{"compound": "non-crystalline SiO2 with 4.1 surface OH groups per square nanometer", "system": "reaction O-H* + Si(NCO)4 → O-Si(NCO)3* + HNCO, surface cell area 1.45 nm², p = 10 Pa", "method": "transition-state theory on r2SCAN+rVV10", "remark": "this method missed its lab check on sticking probabilities; one patch of a glass that a learned potential made; the adsorbed and transition states count from slightly different forms of the surface; the slab has a lower form", "log10(net TOF / s⁻¹) at 150 °C, without competing reactions": -5.6, "log10(net TOF / s⁻¹) at 250 °C, without competing reactions": -5.3, "log10(net TOF / s⁻¹) at 350 °C, without competing reactions": -5.0, "log10(net TOF / s⁻¹) at 450 °C, without competing reactions": -4.8}